Calculated properties

Zr6FeSi2 [P31m], In substituting for Si, 1 in 6 by PBEsol → substitution energy 1.5 eV
Mn5Si3-type Ti₅Si₃, Al_Si defect, 1 of 18 replaced by PET-MAD-S 1.6 (machine-learned potential) → substitution energy 1.4 eV
intermetallic CaAg₆Al₆ [C2/m, #12], Cd_Ag defect (site 3 of 3), 1 of 12 replaced by PBEsol → substitution energy 0.6 eV
intermetallic In₄Au₃SnBi [P3m1, #156], Zn_In defect (site 4 of 4), 1 of 16 replaced by HSE06 → substitution energy 0.2 eV